{"formula": "interstitial H near the interface of SiO2 on GaN(1-100)", "case": "3.3 Å into the amorphous SiO2 from interface 1, bonded to 1 O at charge +1, bonded to 1 Si at charge -1", "xc": "TASK", "remark": "one site in one model; shallow levels aren't counted; its depth differs with its charge", "q(E_F = E_VBM), GaN [e]": 1, "q (E_F at GaN CBM) [e]": -1}